Calculated properties

compound & symmetry & case & theory & remark & result \\
\hline
Ba$_3$OS$_2$(10$\bar{1}$3) slab & P$\bar{3}$m1 & terminated by half a layer of O, with Ba beneath, from the bulk band edges & r²SCAN+rVV10 & - & valence band maximum below the vacuum level 4.03 eV \\
KAgF4 & I4/mcm & (112) surface, ending in F over 2 F, from the bulk band edges & HSE06 & - & electron affinity χ 6.07 eV \\
O$_2$Zr & P4$_2$/nmc & interstitial Mo & r²SCAN with HSE06 band edges & further charges may be stable & (6+/5+) level relative to the valence band maximum 2.15 eV; (6+/5+) level's depth below the conduction band minimum 3.56 eV; (5+/3+) level relative to the valence band maximum 2.49 eV; (5+/3+) level's depth below the conduction band minimum 3.22 eV; (3+/2+) level relative to the valence band maximum 2.65 eV; (3+/2+) level's depth below the conduction band minimum 3.06 eV \\
olivine-type GeMg$_2$S$_4$ & - & vacant S site, Wyckoff 8d, x = 0.17, y = 0.52, z = 0.25 & r²SCAN with HSE06 band edges & further charges may be stable & emission bandwidth at 300 K for electron capture by a center of charge +1 0.59 eV \\